DFT results

When a phosphorus vacancy near the interface of Al2O3 with the In-terminated (001) surface of InP (1.9 Å into the InP from interface 2, the lower cation-terminated (001) face of InP against Al2O3, at a site bonded to 4 In) is calculated with HISS (remark: one site in one model; one charge is only metastable; includes a wider rearrangement of the stack; the same calculation in HSE06 missed its lab check), the thermodynamic charge transition level ε(0/-1) referenced to the InP valence band maximum is 2.05 eV and the thermodynamic charge transition level ε(0/-3) referenced to the InP valence band maximum is 2.07 eV.